First-principles data

| Crystal | System | Method | Remark | Bonded W–H distance [Å] | Length of the shortest tungsten–tungsten bond [Å] | max. W-W bond distance [Å] |
|---|---|---|---|---|---|---|
| bare W(110) | surface W atom (bonded to H and 10 W; level with the adsorbate-free surface's top heavy atom) beside intact adsorbed SiMe3(NHSiMe3), coverage 0.88 per nm² | r2SCAN+rVV10 | at best metastable, as a reacted form is lower | 2.17 | 2.70 | 3.17 |